{"formula": "NiRh₂", "sg": "Cmcm", "xc": "DFT-HSE06", "calculated band gap [eV]": 0.0}